Calculated properties

When the reaction HfCp2N* → HfCpN* + (Cp)* on Hf/N-terminated HfN(100) is calculated with optB88-vdW//rev-vdW-DF2 (remark: this method puts whole depositions too far uphill; an adsorbate's ring lies on the surface, and has nearly left its metal), the reaction energy relative to isolated adsorbed species, without coadsorbate interactions is 0.02 eV.

We ran DFT (r2SCAN) on an O atom (bonded to 1 In and 2 Ga; 3.74 Å from the defect) at interstitial H (charge -1; as a hydroxyl; nearest metals Ga at 2.4 Å, Ga at 2.7 Å, In at 2.7 Å, Ga at 2.8 Å and In at 3.2 Å) in amorphous In-Ga oxide (In:Ga = 1:5) (remark: such values missed their lab check; a learned potential made the glass; it may ionize in a larger cell; metals trap two of the electrons, and in HSE06 such forms are almost never as stable as charge +1) and found that its electric quadrupole coupling constant C_Q of the O-17 nucleus is 5.94 MHz and its asymmetry η_Q of the quadrupole coupling tensor is 0.38.

We ran DFT (PBEsol) on the band of the symmetric C-H stretch of CH3 bonded to N (the lower in wavenumber of 2 such; one mode per cell) at the reacting site after the step N-H* + Hf(NMe2)4 → N-Hf(NMe2)3* + HNMe2 on β-Si3N4(10-10) covered with NH2 (4.5 nm⁻²) and NH (4.5 nm⁻²) (slab model with a cell area of 1.3 nm²) (remark: not checked against measurements; the product may have lower forms; rough, from few k-points) and found that its in-plane IR intensity per cell (x + y) is 380 km/mol.

We ran HSE06 on r2SCAN geometries on C on Al's site at the threading screw (c-type) dislocation in AlN (P63mc) (Burgers vector [0001], line along [0001], lowest core structure found, one defect per 10.0 Å of line) (remark: the same calculation in r2SCAN missed its lab check in Si) and found that its defect–dislocation interaction energy, attraction counted as positive, Fermi energy 1.8 eV above the valence band edge is 5.70 eV and its defect–dislocation interaction energy, attraction counted as positive, Fermi energy 3.94 eV above the valence band edge is 6.94 eV.

We ran r2SCAN+rVV10 on tetragonal (P42/nmc) HfO2:Gd with Gd at a cation-site fraction of 6.25% and compensating V_O at an O-site fraction of 1.56% (epitaxially strained to the (111) plane of the polar phase at +2% biaxial strain, in its own lowest-energy orientation, single Hf30Gd2O63 SQS) (remark: this method missed its lab check; the tetragonal cell is distorted, and is tetragonal only on average) and found that its energy above the polar Pca2_1 film is 10.9 meV per formula unit.

We ran transition-state theory on r2SCAN+rVV10 on the reaction B-O + CH3OH → B-OCH3 + H-O of one molecule with one B-O bond in B- and P-doped silica glass with B:P:Si = 3:2:14 (simulated as Si28B6P4O75) (one representative 1.36 Å B–O bond in a 139° B–O–Si linkage, with 3 O ligands on the attacked B and 1 B and 1 Si on the leaving O) (remark: not checked against measurements; the glass is a bond-switching model; other bonds change too; no tunnelling or back reaction) and found that its log₁₀ k_eff (effective rate per bond in s⁻¹, equilibrium with 1 bar gas, 400 °C) is -5.5 and its log₁₀ k_eff (effective rate per bond in s⁻¹, equilibrium with 1 bar gas, 900 °C) is -1.5.

When the boron-magnesium pair (B_N–Mg_B) in h-boron nitride (P6_3/mmc, hexagonal) (at the measured lattice, charge -1, atom: Mg with 3 N at 1.93 to 2.24 Å and 1 B at 2.31 Å, part of the defect) is calculated with PBEsol ΔSCF on r2SCAN geometries (remark: such values missed their lab check, which had only other elements; the frozen core may make Mg's shifts 10 to 20% too large; less sure, as charge may have moved towards the hole), the Mg 2p BE shift referenced to the magnesium-on-boron defect with charge -1 is 1.39 eV.

We ran ωB97M-V/SMD//B3LYP-D4 with no outer waters on the aqueous conversion of [Mn(C2H8N2)(OH)(H2O)2]⁺ (distorted trigonal bipyramidal, sextet, ligand bound by 2 amine N) to [Mn(C2H8N2)(OH)(H2O)]⁺ (tetrahedral, sextet, ligand bound by 2 amine N) (balanced by liquid water; ligand, in any protonation state: ethylenediamine) (remark: not checked against measurements) and found that its standard Gibbs energy change at 25 °C is 9.7 kJ/mol.

We ran DFT (r2SCAN) on a potassium-for-hafnium substitution (K_Hf) in HfZrO4 (HZO) (P2_1, monoclinic) (ordered alloy) and found that its distance between K and its nearest neighbor O in the +2 charge state is 2.42 Å, its potassium displacement from the lattice site in the +2 charge state is 0.41 Å, its distance between K and its nearest neighbor O in the +1 charge state is 2.38 Å, its potassium displacement from the lattice site in the +1 charge state is 0.42 Å, its distance between K and its nearest neighbor O in the -1 charge state is 2.39 Å and its potassium displacement from the lattice site in the -1 charge state is 0.40 Å.

When the first-order saddle point on the gas-phase ligand-exchange pathway from Pt(CH2CHCH2)2 + AlH3 to PtH(CH2CHCH2) + AlH2(CH2CHCH2) (elementary reaction 1 of 2 in the spin-singlet route) is calculated with ωB97X-D3(BJ), the abs(ν_imag) is 171 cm^-1, the d(Pt–Al) of the additional bond between the reactants is 2.52 Å, the Pt-Al Mayer bond order (extra bond between the reactants) is 0.41 and the net charge of the first reactant fragment from Hirshfeld population analysis is 0.20 e.

When one Ne atom in amorphous Al2SiO5 (at one cell's bottleneck, in a ring of 3 Al, 3 Si and 6 O atoms, centred 1.69 Å from the nearest atom of the undisturbed glass, closest contact Ne to O 2.36 Å, at the transition state) is calculated with r2SCAN+rVV10 (remark: a learned potential made the glass), the highest harmonic eigenfrequency of the guest with the glass immobilised is 360 cm^-1 and the rigid-host harmonic frequency ω of guest mode 2 (in descending order of frequency) is 230 cm^-1.

When randomly distributed C interstitials in orthorhombic TiSi (titanium monosilicide) (Pnma, orthorhombic) (c = 6.2/100 per lattice site) is calculated with DFT (PBEsol) (remark: the interstitials may not be on their most stable site), the smallest nearest-neighbour separation between carbon atoms is 2.79 Å, the smallest separation between any carbon atom and its nearest silicon neighbour is 1.94 Å, the smallest separation between any carbon atom and its nearest titanium neighbour is 1.99 Å, the smallest nearest-neighbour separation between silicon atoms is 2.31 Å, the smallest separation between any silicon atom and its nearest titanium neighbour is 2.43 Å and the smallest nearest-neighbour separation between titanium atoms is 2.94 Å.

When an O vacancy with added 2 H near the interface of amorphous ZrO2 on amorphous SiO2 (1.2 Å into the amorphous ZrO2 from interface 1) is calculated with DFT (r2SCAN) (remark: one site in one model; the passivant doesn't stay bonded at the defect; the defect moves or rebonds away from this site; this method missed its lab check), the O–H interatomic distance, q = +4 is 0.976 Å, the O-H stretch harmonic vibrational frequency in the +4 charge state is 3557 cm^-1, the anharmonic O-H stretch vibration wavenumber, q = +4 is 3354 cm^-1, the harmonic O-D stretch wavenumber at charge state +4 is 2590 cm^-1 and the ν_anh(O-D), charge +4 is 2481 cm^-1.

When the post-reaction complex of the ligand exchange TaH2(CH3O)3 + AlH3 → TaH3(CH3O)2 + AlH2(CH3O) in the gas phase (multiplicity = 1) is calculated with r2SCAN-D4//ωB97X-D3(BJ) (remark: not checked against measurements), the 298 K enthalpy referenced to the isolated reactants is -164.2 kJ/mol.

We ran PBEsol on r2SCAN geometries on Zr migration by the vacancy mechanism in NbN (P-6m2) (on Nb's site, paired with a vacancy of Nb) (remark: the same calculation in r2SCAN missed its lab check) and found that its activation energy for diffusion with a frozen-in vacancy concentration is 2.79 eV.

When the decomposition of chemisorbed or physisorbed AlHF2 to surface-bound AlHF and F on Al/Ru-terminated RuAl(110) is calculated with r2SCAN+rVV10//rev-vdW-DF2 (remark: this method puts whole depositions too far uphill; the slab's lower magnetic state isn't used), the reaction energy relative to isolated adsorbed species, without coadsorbate interactions is 0.53 eV.

We ran DD-r2SCAN on the aluminum-vacancy pair (Al_Ga–Vac_O) in beta-gallium(III) oxide (C2/m, monoclinic) (mean bond lengths 2.00 Å to the 6 O neighbours of the Ga site and 1.87 Å to the 3 Ga neighbours of the O site, net magnetization 1 μB at charge +1 and 0 μB at charge 0, metastable configuration of charge +1) (remark: one charge is never the lowest (negative U); the pair isn't bound at some charges; such barriers missed their lab check, and real ones can be far lower) and found that its E_b (Marcus), electron capture, q = +1 is 0.28 eV.

When thermal ALD of NiSi on Ni/Si-terminated NiSi(010) (axes b < a < c) from Ni(acac)2, then Si3H8 (doses: 10 Pa for 2 s then 100 Pa for 10 s, with 5 s purges, acac: acetylacetonate) is calculated with a mean-field microkinetic model on RPBE//rev-vdW-DF2 (worse than guessing on published processes) (remark: this model missed its lab check; may include a sideways shift of the top layer, which this method favours; the precursor already loosens a ligand as it lands; the model has no sink for the precursor's carbon, so any that stays limits growth; saturation is unsure, as dense layers rebuild the surface; no growth of NiSi, with solid SiO2 favoured; that may be false, as this functional puts deposition too far uphill; not yet steady), the net Ni atom uptake per ALD cycle at 100 °C is 0.00 atoms/nm², the net Si atom uptake per ALD cycle at 100 °C is 0.036 atoms/nm², the net Ni atom uptake per ALD cycle at 400 °C is 0.00 atoms/nm² and the net Si atom uptake per ALD cycle at 400 °C is 0.00 atoms/nm².

We ran rev-vdW-DF2 on AlH3(N(CH3)3) adsorbed on Al-terminated Al3Ti(110) precovered with 10.0 Cl per nm² (periodic surface cell of 1.4 square nanometres) (remark: this method missed its lab check on clean surfaces; the surface itself rearranges; an adsorbed state may be short-lived; it may split as it lands; the layer has a lower arrangement that the search missed; may include a further rebuilding of the surface) and found that its E_ads (negative if bound) is -1.40 eV and its weakening of adsorption relative to the clean surface (positive if weaker) is 0.06 eV.

When an O atom (neighbours Zn at 2.05 Å (which has 4 O), In at 2.15 Å (6 O), In at 2.17 Å (6 O), In at 2.20 Å (3 O); 3.39 Å from the defect) at an O vacancy (charge 0; the missing O was bonded to 1 In and 2 Ga; nearest metals In at 1.5 Å, Ga at 1.7 Å, Ga at 2.8 Å, Zn at 3.2 Å and Zn at 3.3 Å) in amorphous InGaZnO_x (In/Ga/Zn molar ratio 2/1/1) is calculated with LAK with a full core hole on r2SCAN geometries (remark: such values missed their lab check; a learned potential made the glass), the O K-edge absorption onset shift relative to the same atom without the defect is -0.05 eV and the defect-induced shift of the same atom's O K-edge absorption centroid is -0.20 eV.

We ran r2SCAN+rVV10 on rescaled r2SCAN geometries on fluorine trapped by the titanium vacancy in tetragonal Ti2CN (I4_1/amd, tetragonal) (F at Ti vacancy, 5 Ti and 1 C neighbours, host C displaced off lattice sites, vacancy formation included, F from HF releasing H2, elemental Ti reference) (remark: not checked against measurements) and found that its energy of solution ΔE_sol (ZPE not included) is 5.64 eV and its E_sol incl. r2SCAN ZPE is 5.58 eV.

We ran HSE06 on r2SCAN geometries on a Zn atom (bonded to 4 O; to 3 O without the defect; 3.73 Å from the defect) at an O vacancy holding two H (charge 0; as two H on metals; the missing O was bonded to 2 In and 1 Zn; nearest metals Zn at 1.8 Å, In at 1.9 Å, In at 2.4 Å, In at 3.1 Å and Zn at 3.6 Å) in amorphous oxide of In and Zn in the atomic ratio 1:2 (remark: such values missed their lab check; a learned potential made the glass) and found that its C_Q (e²qQ/h) of ⁶⁷Zn is 45.4 MHz.

We ran RPBE//rev-vdW-DF2 on the reaction ScCp2Cl* → ScCpCl* + (Cp)* on Al/Sc-terminated Al3Sc(111) precovered with 10.3 H per nm² (periodic surface cell of 2.03 square nanometres) (remark: DFT didn't follow the whole path; the reactant is unbound in this method, so this means little) and found that its transition-state energy relative to the adsorbed reactant is 1.41 eV.

When the chlorine-molybdenum pair (Cl_Se–Mo_W) in 2H-tungsten diselenide (2H polytype, at the measured lattice, charge +1, Cs symmetry, local vibrational mode: the only one) is calculated with DFT (PBEsol), the harmonic vibrational frequency is 330 cm^-1.

When a Hf atom (bonded to 6 O at 2.05 to 2.37 Å and 1 N at 2.09 Å; bonded to the added N; 2.8 Å into the orthorhombic Hf0.5Zr0.5O2 from the electrode's outer plane that the polarization points towards) at interstitial N (1.5 Å outside the electrode's outer plane that the polarization points towards) in a stack of TiN(111)/o-Hf0.5Zr0.5O2/TiN(111) heterostructure with extra O at an areal density of 5.6 nm⁻² is calculated with LAK ΔSCF on r2SCAN geometries (remark: atoms' shifts narrowly missed their lab check; one small model of the interface; the oxide has a head-to-head domain wall; includes a wider rearrangement of the stack; a final state screened by an electron from the metal, up to 1 eV under the poorly screened one; the oxide's binding energies are probably too high), the Fermi-referenced Hf 4f binding energy of the solid minus the vacuum-referenced value for HfF4 gas is -8.43 eV.

When one Ne atom in vitreous Sc2O3 (energetically preferred site in one glass model, centered 2.21 Å from the nearest atom of the unperturbed network, closest approach Ne–Sc at 2.28 Å) is calculated with rev-vdW-DF2 on r2SCAN+rVV10 geometries (remark: not checked against measurements; a learned potential made the glass), the solution energy (relative to the free gas, negative if bound) is 1.28 eV.

When the surface reaction RuOF4_ads → RuOF3_ads + F_ads on Ru(0001) with 13.8 × 10¹⁴ cm⁻² of preadsorbed Al (periodic surface cell of 1.02 square nanometres) is calculated with harmonic transition-state theory on optB88-vdW//rev-vdW-DF2 (remark: the same calculation in rev-vdW-DF2 missed its lab check on clean surfaces' barriers; an adsorbed state may be short-lived; it may split as it lands; may be too fast, as any rise to the separated fragments isn't counted; further bonds break past the saddle), the log10 of the forward rate coefficient in s⁻¹ at 200 °C is 10.6, the log10 of the forward rate coefficient in s⁻¹ at 300 °C is 11.0 and the log10 of the forward rate coefficient in s⁻¹ at 400 °C is 11.2.

We ran r2SCAN+rVV10 on a bilayer of WSiGeN4 (N-Si-N-W-N-Ge-N from the bottom) sliding from AbBcBbA BaAcAaB to AbBcBbA CbBaBbC stacking (bottom-up stacking notation, uppercase anions) and found that its lattice constant set equal to that of the freestanding monolayer is 2.945 Å.

When surface-bound NO on the mixed Si/Ti-terminated (0001) plane of Ti5Si3 (periodic surface cell of 1.44 square nanometres) is calculated with r2SCAN+rVV10//rev-vdW-DF2 (remark: not checked against measurements; the surface itself rearranges; at best metastable in rev-vdW-DF2; run without spin, with rev-vdW-DF2's change with spin added; the program warned about an electronic state; may be far too high, as forms that rebuild the surface were set aside), the adsorption energy per adsorbate averaged over the adlayer, 9.0 per square nanometre, negative if bound is -2.62 eV.

We ran optB88-vdW on rev-vdW-DF2 geometries on an ordered monolayer of the sulfonic acid C12H26O3S (R-SO3H → RSO3* + H*, R = dodecyl, H* on a surface anion) on clean monoclinic ZrO2(001) (remark: not checked against measurements; the surface may rebuild to a lower form; a small difference, which magnifies errors; at one density or more, includes a rearrangement of the surface) and found that its reaction energy ΔE_r per molecule inserted into the monolayer (from 2.48 to 3.73 molecules/nm², negative if downhill) is -4.4 eV.

We ran DFT (r2SCAN) on Cu_Al at the NiAl(110)//Ru(0001) CSL interface (substitution on the most open Al site at one solute atom per 0.93 nm², 8:15 surface-cell supercell, twisted 30°, Ru strained by -0.2% and -2.2%) (remark: not checked against measurements; an idealized interface, with no sites tried inside the Ru) and found that its solute binding energy relative to a substitutional site in bulk NiAl, negative if bound is 0.21 eV.

We ran harmonic transition-state theory on optB88-vdW//rev-vdW-DF2 on the elementary step SiCH3* + H* → CH4* + Si* on CoSi2(110) with mixed Co/Si termination (remark: the same calculation in rev-vdW-DF2 missed its lab check on barriers) and found that its log10 of the site-normalized forward rate constant in s⁻¹ at unit coverages, 200 °C is -9.6, its log10 of the site-normalized forward rate constant in s⁻¹ at unit coverages, 300 °C is -5.6, its log10 of the site-normalized forward rate constant in s⁻¹ at unit coverages, 400 °C is -2.8 and its log₁₀(k_−1/s⁻¹), reverse step, per site with θ = 1 for each reacting adsorbate, T = 300 °C is -3.7.